[PBE0-1/3] AgCuAl₂Se₄ [I-4], at 4 gigapascals: volume = 21.9 Å³/atom
[PBEsol] Sn₂Si₃C₃ [Pm], (100) plane strained biaxially by -0.5%: volume = 14.8 Å³/atom
[r2SCAN] NiAl₂ [Immm]: volume = 14.3 Å³/atom
[r2SCAN] CdHg₆Te₇ [R3m]: volume = 35.5 Å³/atom